Task: estimate the r2SCAN, with a core hole result for BiTlSe₂ [R3̄m, no. 166] (element: Se).
Answer: average Se 3d5/2 core-electron binding energy (CEBE) in the core-hole approach 53.31 eV and range of Se 3d5/2 core-level binding energies across sites 0.19 eV